Simulation summary

compound & symmetry & functional & result \\
\hline
Bi2MgTiO6 & P4mm & r²SCAN shifted to the HSE06 gap + SOC & n(0) 2.41; electronic dielectric constant 5.80; refractive index n (λ = 589 nm) 2.56; long-wavelength birefringence 0.205; refractive-index anisotropy at 589 nm 0.283; E_onset (direct absorption, α = 1/μm) 2.96 eV \\
Li₁₆Nb₂ON₈ & R3̄ & r²SCAN shifted to the HSE06 gap & n(0) 2.15; electronic dielectric constant 4.61; refractive index n (λ = 589 nm) 2.22; long-wavelength birefringence 0.013; refractive-index anisotropy at 589 nm 0.017; Abbe's number 21 \\
C12H14N2O4S & Pc & r²SCAN+rVV10 shifted to the HSE06 gap & n(0) 1.78; electronic dielectric constant 3.18; refractive index n (λ = 589 nm) 1.84; long-wavelength birefringence 0.106; refractive-index anisotropy at 589 nm 0.110; Abbe's number 16 \\
RbHgPuS₃ & Cmcm & r²SCAN+rVV10 shifted to the HSE06 gap & n(0) 2.31; electronic dielectric constant 5.35; refractive index n (λ = 589 nm) 2.57; long-wavelength birefringence 0.237; refractive-index anisotropy at 589 nm 0.426; E_onset (direct absorption, α = 1/μm) 2.11 eV \\